First-principles data

At the DD-PBE0 on HSE06 geometries level, a Ti atom occupying an Al lattice site next to a Hf atom occupying an Al lattice site in wurtzite AlN (space group P63mc) (charge 0, spin 1, about C1 symmetry, nucleus: Al with 4 N at 1.87 to 1.90 Å, 5.32 Å from the atom with the most spin) (remark: the isotropic part lacks core polarization) shows an isotropic ²⁷Al HFCC of 8.84 MHz and an axial part b of the aluminum-27 hyperfine interaction (A∥ = A_iso + 2b) of 0.58 MHz.